DFT results

At the ωB97X-D3(BJ) level, gaseous Sb(SiMe3) (name: (trimethylsilyl)antimony) shows a Sb-Si distance of 2.541 Å.